formula, space group, functional, net magnetization [μB/atom]
YNi3Zn9, No. 12, r²SCAN, 0.00